Computed values

[r²SCAN] Zn2Si2SbAs3 (C2): calculated bandgap energy = 1.03 eV